First-principles data

formula & symmetry & case & theory & result \\
\hline
monoclinic Li2CaBr4 & C2/m & (110) face, 16.2 Å thick layer & DFT-LDA & ionization potential (IP) 7.2 eV \\
monoclinic Ni2Al5 & C2/c & (001) face, 16.5 Å thick layer & PET-OMat-S (machine-learned potential) & surface energy γ 1.5 J/m^2 \\
orthorhombic TiRhSi & Pnma & - & HSE & V/N 14 Å^3/atom \\
monoclinic Ba4Mo2SO7 & C2/m & - & PET-MAD-S 1.6 (machine-learned potential) & Hill-averaged shear modulus GH 47.25 GPa; isotropic Young's modulus in the Voigt–Reuss–Hill (VRH) scheme 124.0 GPa; max. Γ phonon freq. (computed cell) 624.2 cm⁻¹; ΔH_mix relative to Ba2MoO4 (I4/mmm) and Ba2MoS4 (I4/mmm) 129.0 meV per atom; ν (Hill average) 0.313; longitudinal sound speed in the polycrystalline material 5.264 km s⁻¹ \\